Relaxed structures from a DFT study of a free-standing (100) film of 8 cation layers cut from rock salt (Fm-3m) AlN; 2×2 cell, with 2 HF taken up on each face per 32 Å² cell

They can include metastable forms, forms that only their symmetry keeps from distorting, and reference structures, such as a clean host or a free molecule. Many lattices were held, and may come from another functional. Learned potentials proposed many of the starting structures, and made any amorphous part.

A film (32 Al, 4 F, 4 H and 32 N atoms), relaxed in r2SCAN+rVV10:
72
Lattice="5.6991 0 0 0 5.6991 0 0 0 34.9" pbc="T T F"
H 1.096 4.549 7.011
N 1.382 4.282 7.942
F 4.352 4.472 8.115
H 2.806 1.596 8.564
Al 2.797 4.877 8.788
Al 0.094 4.258 9.236
N 2.859 0.989 9.391
F 2.877 3.815 10.144
N 5.685 2.751 10.232
N 5.694 0.039 10.299
Al 1.252 1.401 10.335
Al 4.438 1.397 10.349
N 1.502 1.469 12.244
Al 5.691 2.986 12.221
N 4.188 1.466 12.253
Al 5.693 5.617 12.262
Al 2.845 2.972 12.484
N 1.443 4.318 12.483
N 4.246 4.318 12.489
Al 2.844 5.683 12.545
N 5.695 0.075 14.4
Al 1.399 1.474 14.426
Al 4.29 1.474 14.424
N 2.844 2.865 14.443
N 5.695 2.864 14.401
Al 1.39 4.312 14.429
Al 4.299 4.312 14.43
N 2.844 0.073 14.456
Al 2.845 0.051 16.44
Al 5.695 0.053 16.444
Al 2.845 2.89 16.438
Al 5.695 2.888 16.448
N 1.413 4.319 16.429
N 4.278 4.319 16.43
N 1.414 1.47 16.456
N 4.277 1.47 16.456
N 2.845 0.039 18.445
N 2.845 2.902 18.444
N 5.695 0.038 18.471
Al 1.426 1.471 18.462
Al 4.265 1.471 18.46
N 5.695 2.903 18.471
Al 1.428 4.32 18.452
Al 4.263 4.32 18.456
N 4.241 1.471 20.445
Al 0.003 0.015 20.471
Al 2.84 0.024 20.477
N 1.449 1.47 20.457
Al 0.003 2.924 20.472
Al 2.84 2.915 20.474
N 1.451 4.319 20.499
N 4.239 4.318 20.501
N 5.694 0.067 22.411
Al 1.342 1.469 22.416
Al 4.329 1.469 22.355
N 5.694 2.87 22.418
N 2.847 0.124 22.648
Al 4.394 4.319 22.638
N 2.844 2.81 22.656
Al 1.326 4.321 22.679
Al 2.911 3.058 24.565
N 4.272 4.316 24.6
Al 2.913 5.572 24.552
N 1.56 4.325 24.669
F 0.495 1.433 24.758
N 3.32 1.451 25.509
Al 0.053 4.214 25.664
Al 5.132 1.511 26.112
H 2.712 1.505 26.336
F 5.536 5.656 26.785
N 0.026 2.927 26.959
H 5.456 3.213 27.889

A film (32 Al, 4 F, 4 H and 32 N atoms), relaxed in r2SCAN+rVV10:
72
Lattice="5.6991 0 0 0 5.6991 0 0 0 34.8" pbc="T T F"
H 4.161 1.521 6.982
N 4.272 1.237 7.942
F 1.446 1.081 8.093
H 5.623 3.499 8.518
Al 5.634 0.374 8.637
Al 2.936 1.341 9.182
N 5.682 4.262 9.196
N 2.803 2.854 10.164
N 2.829 5.559 10.205
F 5.698 0.788 10.31
Al 1.563 4.207 10.271
Al 4.077 4.192 10.262
Al 2.82 0.097 12.166
Al 2.815 2.731 12.197
N 1.315 4.263 12.169
N 4.327 4.254 12.162
Al 5.67 0.096 12.369
N 1.381 1.437 12.428
N 4.257 1.435 12.42
Al 5.669 2.795 12.477
N 2.819 2.885 14.339
N 2.819 5.667 14.327
Al 1.42 1.42 14.359
Al 4.216 1.419 14.357
N 5.667 2.88 14.386
Al 1.409 4.281 14.355
Al 4.227 4.28 14.357
N 5.666 5.672 14.356
N 1.394 1.423 16.361
N 4.24 1.424 16.361
Al 2.817 2.859 16.369
Al 5.666 2.857 16.37
N 1.392 4.278 16.38
N 4.242 4.278 16.382
Al 2.817 5.692 16.376
Al 5.666 5.694 16.366
N 2.817 0 18.378
Al 1.398 1.425 18.39
Al 4.235 1.425 18.388
N 2.817 2.851 18.375
N 5.667 2.852 18.394
Al 1.4 4.276 18.382
Al 4.234 4.275 18.385
N 5.667 5.698 18.396
N 1.421 1.426 20.387
N 4.215 1.427 20.374
Al 2.813 2.87 20.401
Al 5.675 2.879 20.399
N 1.423 4.274 20.424
N 4.213 4.274 20.426
Al 2.813 5.68 20.404
Al 5.674 5.672 20.398
N 5.668 0.023 22.339
Al 1.315 1.426 22.343
Al 4.303 1.426 22.283
N 5.668 2.828 22.346
N 2.821 0.081 22.575
N 2.818 2.768 22.584
Al 1.3 4.278 22.608
Al 4.369 4.276 22.566
Al 2.886 3.017 24.493
N 4.247 4.275 24.529
Al 2.889 5.53 24.48
N 1.536 4.284 24.597
F 0.466 1.392 24.685
N 3.294 1.41 25.437
Al 0.028 4.174 25.592
Al 5.105 1.472 26.042
H 2.685 1.464 26.263
F 5.51 5.616 26.714
N 0.002 2.888 26.887
H 5.436 3.174 27.818

A film (32 Al, 4 F, 4 H and 32 N atoms), relaxed in r2SCAN+rVV10:
72
Lattice="5.6991 0 0 0 5.6991 0 0 0 31.9" pbc="T T F"
F 1.43 1.275 7.022
F 4.279 1.275 7.022
H 0.004 0.06 7.764
H 2.854 0.06 7.764
Al 1.429 1.539 8.697
Al 4.279 1.539 8.697
N 0.005 5.583 8.785
N 2.854 5.583 8.785
N 0.004 2.859 8.939
N 2.854 2.859 8.939
Al 1.429 4.194 8.98
Al 4.279 4.194 8.98
Al 0.005 0.019 10.925
Al 2.854 0.019 10.924
N 1.429 1.393 10.89
N 4.279 1.393 10.89
Al 0.005 2.812 10.9
Al 2.854 2.812 10.9
N 1.429 4.299 10.922
N 4.279 4.299 10.922
Al 1.429 1.417 12.929
Al 4.279 1.417 12.929
N 0.005 2.842 12.915
N 2.854 2.842 12.914
Al 1.429 4.271 12.921
Al 4.279 4.271 12.921
N 0.005 5.697 12.937
N 2.854 5.697 12.937
N 1.429 1.423 14.944
N 4.278 1.423 14.942
Al 0.004 2.845 14.942
Al 2.854 2.845 14.942
N 1.43 4.267 14.941
N 4.278 4.267 14.939
Al 0.004 5.694 14.942
Al 2.854 5.694 14.942
Al 1.43 1.421 16.958
Al 4.279 1.421 16.958
N 0.002 2.846 16.958
N 2.857 2.845 16.961
Al 1.43 4.269 16.958
Al 4.279 4.27 16.958
N 0.002 5.694 16.956
N 2.857 5.694 16.959
N 1.428 1.42 18.963
N 4.283 1.42 18.985
Al 0.008 2.845 18.971
Al 2.853 2.845 18.979
N 1.428 4.27 18.963
N 4.283 4.27 18.986
Al 0.008 5.694 18.971
Al 2.853 5.695 18.979
Al 1.406 1.42 20.976
Al 4.312 1.42 21
N 0.032 2.845 21.01
N 2.826 2.845 20.978
Al 1.406 4.27 20.976
Al 4.312 4.269 21
N 0.032 5.694 21.01
N 2.826 5.694 20.978
Al 2.93 2.845 22.92
Al 2.93 5.694 22.92
N 4.266 1.42 22.961
N 4.266 4.269 22.961
N 1.541 1.42 23.115
N 1.541 4.269 23.115
Al 5.586 2.845 23.203
Al 5.586 5.694 23.203
H 1.366 1.42 24.136
H 1.366 4.27 24.136
F 0.15 2.845 24.878
F 0.15 5.694 24.878

A film (32 Al, 4 F, 4 H and 32 N atoms), relaxed in r2SCAN+rVV10:
72
Lattice="5.6991 0 0 0 5.6991 0 0 0 31.9" pbc="T T F"
F 1.426 1.279 7.017
F 4.276 1.279 7.017
H 0.001 0.062 7.759
H 2.851 0.062 7.759
Al 1.426 1.541 8.692
Al 4.275 1.541 8.692
N 0.002 5.586 8.781
N 2.851 5.586 8.781
N 0.001 2.862 8.935
N 2.851 2.862 8.935
Al 1.426 4.197 8.976
Al 4.276 4.197 8.976
Al 0.001 0.022 10.921
Al 2.851 0.022 10.921
N 1.426 1.396 10.887
N 4.275 1.396 10.887
Al 0.001 2.815 10.896
Al 2.851 2.815 10.896
N 1.426 4.302 10.918
N 4.276 4.302 10.918
N 0.001 0 12.935
N 2.851 0 12.934
Al 1.426 1.42 12.926
Al 4.275 1.42 12.926
N 0.001 2.844 12.912
N 2.851 2.844 12.912
Al 1.426 4.274 12.918
Al 4.275 4.274 12.918
N 1.426 1.425 14.94
N 4.275 1.425 14.94
Al 0.001 2.847 14.94
Al 2.851 2.847 14.94
N 1.426 4.269 14.94
N 4.275 4.269 14.94
Al 0.001 5.698 14.94
Al 2.85 5.697 14.94
N 0.001 0.001 16.954
N 2.851 0 16.957
Al 1.426 1.423 16.957
Al 4.275 1.423 16.957
N 0.001 2.844 16.957
N 2.851 2.845 16.959
Al 1.426 4.272 16.957
Al 4.275 4.272 16.957
N 1.425 1.422 18.985
N 4.277 1.422 18.986
Al 0.001 2.849 18.97
Al 2.851 2.851 18.978
N 1.423 4.273 18.96
N 4.279 4.273 18.96
Al 0.001 5.696 18.97
Al 2.851 5.694 18.978
Al 1.4 1.423 21.001
Al 4.302 1.423 21.001
N 0.002 2.873 21.008
N 2.851 2.885 20.979
Al 1.399 4.272 20.969
Al 4.303 4.272 20.971
N 0.002 5.672 21.008
N 2.851 5.659 20.979
Al 2.851 0.071 22.927
Al 2.851 2.774 22.927
N 1.461 1.423 22.952
N 4.241 1.423 22.952
N 1.501 4.272 23.131
N 4.2 4.273 23.129
Al 0.002 0.115 23.198
Al 0.002 2.73 23.198
H 1.328 4.272 24.154
H 4.377 4.272 24.151
F 5.697 2.902 24.883
F 5.698 5.643 24.882

A film (32 Al, 4 F, 4 H and 32 N atoms), relaxed in r2SCAN+rVV10:
72
Lattice="5.6991 0 0 0 5.6991 0 0 0 31.9" pbc="T T F"
F 4.273 1.48 7.016
F 4.273 4.222 7.017
H 2.955 2.851 7.748
H 5.604 2.851 7.744
Al 4.278 1.309 8.701
Al 4.278 4.393 8.701
N 0.078 2.851 8.767
N 2.777 2.851 8.77
N 0.038 0.002 8.946
N 2.818 0.001 8.947
Al 1.428 1.353 8.971
Al 1.428 4.349 8.971
Al 2.879 0.001 10.897
Al 5.676 0.001 10.897
N 1.428 1.464 10.919
N 4.278 1.452 10.89
Al 2.88 2.851 10.928
Al 5.675 2.851 10.929
N 1.428 4.238 10.919
N 4.278 4.25 10.89
N 0.002 0.001 12.913
N 2.854 0.001 12.912
Al 1.428 1.429 12.92
Al 4.277 1.428 12.928
N 2.856 2.851 12.938
N 5.698 2.851 12.939
Al 1.428 4.273 12.92
Al 4.277 4.274 12.928
Al 0.003 0.002 14.941
Al 2.851 0.002 14.941
N 1.428 1.423 14.939
N 4.277 1.423 14.941
Al 0.002 2.85 14.941
Al 2.852 2.85 14.941
N 1.428 4.278 14.941
N 4.277 4.279 14.944
N 0.003 0.005 16.958
N 2.852 0.004 16.961
Al 1.428 1.425 16.958
Al 4.276 1.425 16.958
N 0.003 2.847 16.955
N 2.852 2.848 16.958
Al 1.427 4.276 16.958
Al 4.277 4.276 16.958
Al 0.003 0 18.972
N 1.426 1.426 18.987
N 4.279 1.426 18.987
Al 0.003 2.852 18.972
Al 2.852 2.854 18.979
N 1.424 4.275 18.961
N 4.281 4.275 18.961
Al 2.852 5.697 18.979
Al 1.402 1.426 21.003
Al 4.304 1.426 21.003
N 0.003 2.876 21.01
N 2.853 2.889 20.981
Al 1.401 4.276 20.972
Al 4.305 4.276 20.971
N 0.003 5.675 21.009
N 2.853 5.663 20.981
Al 2.853 0.074 22.928
Al 2.853 2.778 22.929
N 1.463 1.426 22.953
N 4.243 1.426 22.954
N 1.504 4.276 23.131
N 4.203 4.276 23.132
Al 0.004 0.118 23.199
Al 0.004 2.734 23.199
H 1.328 4.276 24.153
H 4.378 4.276 24.154
F 0.005 2.905 24.883
F 0.006 5.647 24.884

A film (32 Al, 4 F, 4 H and 32 N atoms), relaxed in r2SCAN+rVV10:
72
Lattice="5.6991 0 0 0 5.6991 0 0 0 36.6" pbc="T T F"
F 3.779 1.566 7.008
F 3.35 4.416 7.01
H 0.262 0.027 7.674
H 1.161 2.877 7.674
Al 4.151 1.203 8.587
Al 2.972 4.053 8.587
N 0.035 0.137 8.671
N 1.389 2.987 8.671
N 2.905 0.084 9.422
Al 1.395 1.208 9.42
N 4.218 2.933 9.422
Al 0.029 4.057 9.42
Al 2.909 0.199 11.301
N 1.353 1.325 11.316
Al 4.214 3.048 11.301
N 0.071 4.174 11.316
Al 0.058 0.215 12.078
N 4.206 1.309 12.055
Al 1.366 3.064 12.078
N 2.917 4.158 12.055
N 0.063 0.116 13.981
Al 4.213 1.22 13.951
N 1.36 2.965 13.981
Al 2.91 4.07 13.951
N 2.91 0.115 14.69
Al 1.365 1.221 14.724
N 4.213 2.965 14.69
Al 0.059 4.071 14.724
Al 2.909 0.204 16.591
N 1.364 1.31 16.627
Al 4.214 3.053 16.591
N 0.059 4.159 16.627
N 4.214 1.309 17.328
N 2.909 4.159 17.328
Al 0.06 0.205 17.365
Al 1.364 3.054 17.365
Al 4.213 1.223 19.23
Al 2.909 4.073 19.23
N 0.059 0.119 19.268
N 1.364 2.968 19.268
N 2.909 0.118 19.968
Al 1.364 1.224 20.004
N 4.213 2.968 19.968
Al 0.059 4.073 20.004
Al 2.908 0.207 21.871
N 1.363 1.312 21.905
Al 4.214 3.056 21.871
N 0.06 4.162 21.905
Al 0.06 0.208 22.645
N 4.21 1.312 22.614
Al 1.363 3.057 22.645
N 2.912 4.162 22.614
N 0.066 0.119 24.541
Al 4.216 1.213 24.518
N 1.357 2.969 24.541
Al 2.907 4.063 24.518
N 2.92 0.104 25.279
Al 1.363 1.229 25.295
N 4.203 2.953 25.279
Al 0.06 4.079 25.295
Al 2.877 0.221 27.175
N 1.366 1.344 27.175
Al 4.245 3.07 27.175
N 0.057 4.193 27.175
N 4.237 1.292 27.924
N 2.885 4.141 27.924
Al 0.12 0.224 28.009
Al 1.304 3.073 28.009
H 4.009 1.401 28.921
H 3.113 4.25 28.921
F 0.945 2.714 29.592
F 0.48 5.564 29.591
